{"formula": "BaSiO2CN2", "sg": "Cm, #8", "xc": "PBE0", "magnetic moment per atom [μB per atom]": 0.00}
{"formula": "Sn3Rh", "sg": "Cmce, #64", "xc": "r2SCAN+rVV10", "magnetic moment per atom [μB per atom]": 0.00}
{"formula": "(NH3OH)N5·2H2O", "sg": "P21/c, #14", "xc": "HSE06+D3", "magnetic moment per atom [μB per atom]": 0.00}
{"formula": "IrRhTeO6", "sg": "P42nm, #102", "xc": "HSE06", "magnetic moment per atom [μB per atom]": 0.00}
{"formula": "Co3Bi3O11", "sg": "Pn-3, #201", "xc": "r²SCAN", "remark": "the magnetic order is undecided", "magnetic moment per atom [μB per atom]": 0.12}
{"formula": "W2Gd2O9", "sg": "P21/c, #14", "xc": "r²SCAN", "remark": "the magnetic order is undecided", "magnetic moment per atom [μB per atom]": 0.00}
{"formula": "Sb3Se2", "sg": "C2/m, #12", "xc": "r2SCAN+rVV10", "magnetic moment per atom [μB per atom]": 0.00}
{"formula": "Zr2CaO2N2", "sg": "R-3m, #166", "xc": "rev-vdW-DF2", "magnetic moment per atom [μB per atom]": 0.00}
{"formula": "NbMg2LaN4", "sg": "I-42m, #121", "xc": "r²SCAN", "magnetic moment per atom [μB per atom]": 0.00}
{"formula": "rutile hafnia", "xc": "r2SCANh", "magnetic moment per atom [μB per atom]": 0.00}
{"formula": "K2ZrO3", "sg": "P63/mcm", "xc": "HSE06+D3", "magnetic moment per atom [μB per atom]": 0.00}
{"formula": "NbTiTe3", "sg": "Cm, #8", "xc": "r2SCAN+D4", "magnetic moment per atom [μB per atom]": 0.18}